DFT results

Within RPBE-D3//r²SCAN+rVV10, C2H4 adsorbed on OH-terminated amorphous SiO2 (4.1 OH nm⁻²) (coverage 0.69 per nm², reacted: 1 of its C on 1 Si, 1 of its C on 1 O, inserted into a surface bond, and in the surface 1 Si-O bond opened) (remark: the same calculation in r2SCAN+rVV10 missed its lab check; one small patch, and a learned potential made the glass; the surface is metastable, as it has a lower form; other products may be lower) is found to have an adsorption energy of the reacted state relative to the gas-phase molecule (negative if exothermic) of -0.50 eV.
Within rev-vdW-DF2, CH3C(CH2)N_ads → CH2C(CH2)N_ads + H_ads on aluminum-terminated theta-phase CuAl2(001) (remark: this method missed its lab check; the surface itself rearranges) is found to have a transition-state energy relative to the adsorbed reactant of 1.12 eV.
An F atom (bonded to Si; one of 4 alike) of gaseous silicon tetrafluoride (SiF4) (free gas-phase molecule) was studied in RPBE ΔSCF on r²SCAN+rVV10 geometries, where its F 1s binding energy (referenced to the vacuum level, calibrated to one measured line) equals 694.34 eV and its F 1s binding energy shift relative to F bonded to H in gas-phase HF equals 0.03 eV.
Within ωB97M-V with measured sublimation enthalpies and rev-vdW-DF2's formation energy of the solid, the reaction Ni(acac)2(g) + 2 SiH2I2(g) → NiSi2(s) + 3 C2H2(g) + 4 CO(g) + 4 H2(g) + 4 HI(g) (acac: acetylacetonate) (remark: this method missed its lab check) is found to have a reaction enthalpy ΔH at T = 298 K of 11.69 eV.
rock salt Zn0.67Mg0.33O with Na on 4.17% of the cation sites and compensating vacancies on 2.08% of the O sites (stress-free, one quasi-random Zn30Mg16Na2O47 cell) was studied in r2SCAN (remark: not checked against measurements), where its lattice constant a equals 4.256 Å.
An O atom (bonded to 1 In, 1 Ga and 1 Zn; 2.77 Å from the defect) at an O vacancy holding one H (charge +1; as H on metal; the missing O was bonded to 2 Ga and 1 Zn; nearest metals Ga at 1.7 Å, Zn at 1.8 Å, Ga at 2.1 Å, Zn at 3.6 Å and In at 3.6 Å) in amorphous phase of InGaZnO4 (3 K/ps quench) was studied in HSE06 on r²SCAN geometries (remark: such values missed their lab check; a learned potential made the glass; includes a lasting rearrangement of the glass), where its oxygen-17 quadrupolar coupling C_Q equals 3.58 MHz.
an isolated pair of neutral Se and Kr atoms (lowest electronic state found, spin-unrestricted) was studied in scalar-relativistic r²SCAN, where its expectation value of the S² operator with the atoms 1.3 Å apart equals 0.00, its expectation value of the S² operator with the atoms 1.4 Å apart equals 0.00, its expectation value of the S² operator with the atoms 1.5 Å apart equals 0.00, its expectation value of the S² operator with the atoms 1.6 Å apart equals 0.00, its expectation value of the S² operator with the atoms 1.8 Å apart equals 0.00 and its expectation value of the S² operator with the atoms 2 Å apart equals 0.00.
Within ωB97M-V//r²SCAN+rVV10, the reaction In(TMEDA)* + 3 F* → In vacancy + InF3(TMEDA)(g) (TMEDA = tetramethylethylenediamine) at a top In atom (originally bonded to 6 F) on InF3 surface with (01-12) orientation (1.17 nm² slab cell) (remark: not checked against measurements) is found to have a ΔE_des of the etch product of 4.66 eV.
Within r²SCAN+rVV10, the etch step (*Si)2(*SiCl)SiCl + HCl(g) → (*Si)2SiCl2 + *SiHCl (HCl breaking the Si-Si dimer bond; biaxially strained by +2%) on Si(100)-(2×1), with one Cl on each dimer atom (1.23 nm² cell) is found to have a Si-Cl distance at the transition state (a bond that the reaction forms) of 3.11 Å, a Si-H distance at the transition state (a bond that the reaction forms) of 1.77 Å, a chlorine–hydrogen separation in the transition state for the bond that breaks of 1.79 Å, a TS bond distance of the Si–Si bond cleaved in the reaction of 2.97 Å and a lower bound on the imaginary frequency of the transition state of 746 1/cm.
Within r²SCAN with HSE06 band edges + a polaron self-interaction correction, B on Hf's site in monoclinic HfO2 (P21/c) (in the growth that favours it most, with chemical potentials relative to the elements of -4.8 eV for B and -9.21 eV for Hf) (remark: not checked against measurements) is found to have a formation energy in the 0 charge state with the Fermi level at the valence band maximum of 2.90 eV.
fcc Rh Σ5 (210)[001] symmetric tilt grain boundary with Mo segregant (on Rh sites, solute coverage 3.1 atoms/nm²) was studied in LAK + Landauer transport (remark: the same calculation in r2SCAN missed its lab check on pure metals' clean boundaries; may not be converged), where its impurity-induced excess boundary resistance (resistance × area) equals 0.135 fΩ m², its RA product equals 0.437 fΩ m², its mean reflection coefficient for electrons equals 50.9 % and its G/A (Landauer) equals 1.165 ×10¹⁵ S/m².
the gas-phase reaction Ca(iPr-amd)2 + H2O → Ca(OH)(iPr-amd) + HiPr-amd (iPr-amd: N,N'-diisopropylacetamidinato) was studied in ωB97M(2)//PBE0-D3(BJ) (remark: not checked against measurements; the saddle lies below the separated products; the reactants first form a complex; the barrier from the reactants' complex may be much higher), where its H_TS − ΣH(separated reactants) at 298 K, one step equals -67.1 kJ/mol.
a single Ru adatom on W(110) under 3% of biaxial compression was studied in PBEsol (remark: not checked against measurements), where its lowest hopping diffusion barrier equals 0.906 eV.
Within transition-state theory on r²SCAN+rVV10, dicarbonyl(methylcyclopentadienyl)(nitrosyl)molybdenum adsorbed on amorphous Al2O3 with 7.2 OH per nm² (1.11 nm² cell, gas at 10 Pa) (remark: not checked against measurements; one patch of a glass that a learned potential made; the slab has a lower form) is found to have a log10 of the fractional coverage of physisorbed or chemisorbed intact molecules in equilibrium with the gas at 250 °C, not counting reactions of -4.8.
Within r2SCAN, fcc Ir(111) with one adsorbed Ta atom per cell (102 Å² surface cell) (remark: not checked against measurements) is found to have a fraction of reflected electrons with conserved in-plane wavevector of 0.60 and an interband share of electron reflection of 0.46.
Within transition-state theory on PBEsol, a Ru monomer at a triangular-microfacet B step of Ru(0001) with every third edge atom replaced by Ge (remark: the same calculation in r2SCAN+rVV10 missed its lab check on barriers; the adatom is metastable, as it's lower once it enters or rearranges the surface; functionals disagree on its spin; the added element's arrangement is assumed) is found to have a k_terrace per path for hopping (T = 25 °C) of 0.0035 s⁻¹, a k_terrace per path for hopping (T = 100 °C) of 3.6 s⁻¹, a k_terrace per path for hopping (T = 250 °C) of 9900 s⁻¹ and a k_terrace per path for hopping (T = 400 °C) of 800000 s⁻¹.
Within PBE0-D3(BJ), the gas-phase reaction Cu(acac)(PEt3) → Cu(acac) + PEt3 (acac: acetylacetonato) (remark: this method missed its lab check) is found to have a BDE at 298 K of 189.1 kJ/mol and a reaction entropy change at 298 K, 1 bar of 160 J/(mol K).
Within RPBE//rev-vdW-DF2, CH3CH(CH2)CH3(ads) on IrAl(110), mixed Al–Ir termination (slab cell with a surface area of 1.02 nm²) (remark: not checked against measurements; at best metastable in rev-vdW-DF2; a forced packing, past saturation) is found to have an average formation energy per adsorbed species at 7.8 per square nanometre, relative to CH4 and H2 in the gas phase of 7.00 eV.
A surface Ru atom (bonded to 6 Al and 4 Ru, and to C and W of the adsorbate; 0.1 Å above the adsorbate-free surface's top heavy atom; one of 2 alike) beside reacted W(CO)6 (split into C4O4W (on Al and Ru) and 2 × CO (on Ru)) on clean RuAl(110) surface (adsorbed at a surface density of 1.00 × 10¹⁴ per cm²) was studied in r²SCAN+rVV10 (remark: other products may be lower), where its min. Ru-Al bond distance equals 2.57 Å, its longest Ru–Al bond length equals 2.65 Å, its smallest bonded Ru–Ru distance equals 2.91 Å, its Ru-Ru bond length (max) equals 3.02 Å, its distance from surface Ru to the bonded C atom of the adsorbate equals 1.98 Å and its distance from surface Ru to the bonded W atom of the adsorbate equals 2.69 Å.
the sublimation 1/2 In2I6(s) → InI3(g) (molecular crystal, space group P21/c, 2 formula units per primitive cell, hypothetical packing copied from the Ga analogue) was studied in PBE0-D4//rev-vdW-DF2 (remark: the same calculation in rev-vdW-DF2 missed its lab check on differences between like compounds; the real compound may be bridged, and far less volatile), where its energy of sublimation in the static-lattice approximation equals 131.7 kJ/mol and its subl. enthalpy (298 K) equals 126.8 kJ/mol.
Within HSE06 on r²SCAN+rVV10 geometries, oxygen-deficient m-Hf0.75Zr0.25O2, S.G. P21/c, 1.56% of the oxygen sublattice vacant without charge compensation (relaxed lattice parameters and positions (zero stress), one Hf24Zr8O63 SQS, no configurational averaging) (remark: not checked against measurements) is found to have an offset of the highest occupied level from that of the polar Pca2_1 phase, aligned at the anions of -0.10 eV and an E_CBM − E_CBM(polar Pca21 phase), aligned at the anions of -0.09 eV.
electron-impact cracking of MoBr2 gas to MoBr⁺ + Br + 2e⁻ was studied in CCSD(T)//ωB97X-D3(BJ) (remark: not checked against measurements), where its E_th (thermochemical, 0 K) equals 11.38 eV.
Within LC-ωPBE-D3(BJ)/SMD//B3LYP-D4, the aqueous cleavage of the Si-O bond of Si(OH)2F-OSi(OH)3 (a cluster model of SiO2) by water (helped by acetic acid) (plus 3 explicit H2O, etchant conc. 1 M, proceeding associatively) (remark: this method missed its lab check) is found to have a G(reactant complex) − G(separated reactants) at 25 °C of 0.6 kJ/mol, a Gibbs energy of activation Δ‡G for TS1 measured from the isolated reactants (formation of the Si-O bond, 25 °C) of 36.8 kJ/mol, a ΔG(INT1, adduct) at 25 °C relative to separated reactants of 30.5 kJ/mol, a Gibbs free energy change from the isolated reactants to the second transition state (involving 2 H transfers) at 25 °C of 51.4 kJ/mol, a Gibbs free energy change from the separated reactants to the second intermediate, an adduct, at 25 °C of 45.8 kJ/mol and a Gibbs energy ΔG of the Si–O bond-breaking transition state TS3 at 25 °C referenced to infinitely separated reactants of 52.3 kJ/mol.
Within HSE06+rVV10 on r²SCAN+rVV10 geometries, single Al atom on freestanding monolayer 1H-MoSe2 with a V_Mo defect (adatom binding site, substrate supercell of 80 atoms) is found to have an E_HOMO vs. vacuum level on the side with the atom of -5.74 eV and a LUMO energy referenced to vacuum at the atom-bearing face of -4.67 eV.